Computed values

- F⁻-induced Ti–O bond scission in the TiO2 model cluster Ti(OH)F2-OTi(OH)3 in water, 3 additional explicit H₂O, etchant at 1 mol L⁻¹, path starting with binding of the new group at the metal center: PBE0-D3(BJ)/SMD//B3LYP-D4 (remark: this method missed its lab check; the metal has fewer neighbors than in many solids, so may react far more easily than its film; the metal may hold too few waters; ωB97M-V's barriers on metals are below measured ones; forms with a further bridge, which can be much lower, were left out) Gibbs energy barrier at 25 °C (largest rise from the reactants or any minimum reached first) 30.6 kJ/mol, log10 of the Eyring rate per bond in s⁻¹ (25 °C, 1 mol/L of etchant) 7.4
- Mo2C (space group Pbcn, no. 60), vacancy-mediated silicon diffusion, replacing molybdenum, paired with a molybdenum vacancy, with a < c < b: RPBE on r²SCAN geometries (remark: the same calculation in r2SCAN missed its lab check) activation energy of diffusion at a fixed vacancy concentration 2.11 eV
- glassy Ga2O3, O atom (bonded to 3 Ga; 3.90 Å from the defect) at interstitial H (charge -1; as H on metal; nearest metals Ga at 1.6 Å, Ga at 1.8 Å, Ga at 3.3 Å, Ga at 3.3 Å and Ga at 3.4 Å): LAK on r²SCAN geometries (remark: such values missed their lab check; a learned potential made the glass; usually not the lowest form at this charge) quadrupole coupling C_Q of ¹⁷O 5.52 MHz
- amorphous phase of In-Ga-Zn-O with 1:1:4 cation stoichiometry, Zn atom (bonded to 3 O; to 4 O without the defect; 1.58 Å from the defect) at an O vacancy (charge 0; the missing O was bonded to 1 In and 3 Zn; nearest metals Zn at 1.5 Å, Zn at 1.6 Å, Zn at 1.6 Å, In at 2.4 Å and Zn at 3.6 Å): DFT-r2SCAN (remark: not checked against measurements; a learned potential made the glass; with the core hole its sign may differ) initial-state Zn 1s binding-energy shift (relative to its element's mean in the defect-free film) 1.15 eV, initial-state Zn 1s binding-energy shift (relative to the same atom without the defect) 0.60 eV
- silanol-terminated SiO2(101) in the α-cristobalite structure, αOH = 4.9 OH/nm² (single silanols only), reaction O-Fe(C5H5)* + NH3 → O-Fe(NH2)* + CpH (co-reactant's ligand exchange; following O-H* + FeCp2 → O-Fe(C5H5)* + CpH; the grafted Fe is bonded to one O and one OH of the surface), 1.63 nm² supercell: rev-vdW-DF2//r²SCAN+rVV10 (remark: r2SCAN+rVV10 missed its lab check on barriers; a lower path may exist) activation barrier (from the adsorbed state) 1.45 eV, transition-state energy (relative to the separated reactants) 0.58 eV, reverse barrier (from the adsorbed products) 0.97 eV, overall barrier (largest rise from any state to a later one, desorption included) 1.50 eV
- β-Si3N4(0001) with 6.0 NH2 and 6.0 NH per nm², band of the Si-N stretch of NH2 bonded to Si (mixed with the antisymmetric Si-N stretch of NH bonded to two Si; 3 modes per cell) at the reacting site after the step N-H* + N-Hf(NH2)3* → (N)2Hf(NH2)2* + NH3 (earlier: HfCl4 binds at N-H and loses Cl as HCl, then NH3 replaces the grafted group's Cl with NH2, releasing HCl (three times)), 1.5 nm² cell: r²SCAN+rVV10 (remark: the product may have lower forms; less sure, as it couples to atoms that were held) share of the named motion in the band 40 %
- shorted MIM capacitor with a wurtzite Al0.86B0.14N(0001) dielectric and Ta(111) electrodes, 8-cation-plane film, ordering with zigzag chains of the rarer cation, bcc Ta electrodes strained to the film lattice, single-domain polarization: TASK on r²SCAN+rVV10 geometries (remark: the same calculation in HSE06 missed its lab check; an electrode reconstructed; an interface reacted) electron barrier (interface that the polarization points away from) 2.94 eV, electron barrier (interface that the polarization points toward) 2.57 eV, hole barrier (interface that the polarization points away from) 3.16 eV, hole barrier (interface that the polarization points toward) 3.53 eV
- SiC (space group P6_3mc, no. 186), cleavage through a sheet of interstitial H in the (0001) plane, 4H, 6.1 H/nm² = 1 H per 2 primitive in-plane cells, charge-neutral supercell, cut across a 1.89 Å gap between atomic planes, Si termination on one face and C on the other: DFT-r2SCAN (remark: may depend on the slab's thickness) largest atomic magnetic moment (rigidly separated, far apart) 0.42 μB